Calculated properties

* ordered BaSi₀.₅Ge₀.₅O₃ (No. 4): WC (remark: doubtful: it includes the strain energy of another functional's geometry) ΔE_mix vs. P212121 BaSiO₃ and P212121 BaGeO₃ 5.067 meV per atom